When neutral antisite Ti on the Na sublattice in Na₂Ti₆O₁₃ (sodium titanium oxide) in C2/m (supercell size: 42 atoms) is calculated with DD-PBE0, the calculated largest energy gap near the Fermi level is 2.934 eV, the calculated energy separation between the highest filled and lowest empty states is 0.759 eV, the total magnetization of the cell is 3 μ_B and the largest single-site spin moment (m_max) is 1.341 μ_B. In experiments on undoped Na2Ti6O13 (C2/m), the band gap is 3.5 eV (powder).
We ran HSE on substitutional Nb on the Cr site in CrN₂ (chromium nitride) in P6₃/mmc (substitution level 1/18) and found that its calculated largest energy gap near the Fermi level is 0.512 eV and its calculated energy separation between the highest filled and lowest empty states is 0.000 eV.
We ran HISS on substitutional Te on the S site (next to 1 Sn and 2 Ti) in a sheet of Hf₂Ti₂SnS₁₀ (hafnium titanium tin sulfide) (substitution level 1/30) and found that its calculated largest energy gap near the Fermi level is 1.663 eV and its calculated energy separation between the highest filled and lowest empty states is 1.663 eV.
When BaLi₂SiTe₄ in I4̄2m is calculated with HSE, the calculated largest energy gap near the Fermi level is 1.421 eV and the calculated energy separation between the highest filled and lowest empty states is 1.421 eV.
When substitutional Nb on the S site in BaMgO₈S₂ in R3̄ (substitution level 1/8) is calculated with HSE, the calculated largest energy gap near the Fermi level is 5.941 eV, the calculated energy separation between the highest filled and lowest empty states is 0.707 eV, the total magnetization of the cell is 1 μ_B and the largest single-site spin moment (m_max) is 0.309 μ_B.
When substitutional As on the Se site (next to 1 Cr, 3 Na and 2 Sc) in Na₂ScCrSe₄ (sodium scandium chromium selenide) in P2/m (substitution level 1/16) is calculated with rMS-RPBEl, the calculated largest energy gap near the Fermi level is 0.317 eV and the calculated energy separation between the highest filled and lowest empty states is 0.124 eV.
When a neutral Se vacancy (site 4 of 4) in HfS₄Se₄Zr₃ in P1 (supercell size: 24 atoms) is calculated with TASK, the calculated largest energy gap near the Fermi level is 0.398 eV and the calculated energy separation between the highest filled and lowest empty states is 0.000 eV.
When a neutral Sb-on-Sc antisite in Sc2CrSbO8 in Cmmm (24-atom cell) is calculated with DSH (remark: doubtful), the calculated largest energy gap near the Fermi level is 2.632 eV.
We ran B1WC on substitutional S on the Se site (site 2 of 2) in Ca₂MgSe₃ (calcium magnesium selenide) in Immm (substitution level 1/15) and found that its calculated largest energy gap near the Fermi level is 3.248 eV and its calculated energy separation between the highest filled and lowest empty states is 3.248 eV.
We ran LDA on Ga₃NP₂ in Imm2 and found that its calculated largest energy gap near the Fermi level is 0.283 eV and its calculated energy separation between the highest filled and lowest empty states is 0.283 eV.
We ran mTASK on As₂LiO₇Sc in C2 and found that its calculated largest energy gap near the Fermi level is 6.232 eV and its calculated energy separation between the highest filled and lowest empty states is 6.232 eV.
We ran LDA on In substituting for Ge in Bi2Ge3O9 in P63/m (1 in 6) and found that its calculated largest energy gap near the Fermi level is 3.042 eV and its calculated energy separation between the highest filled and lowest empty states is 0.000 eV.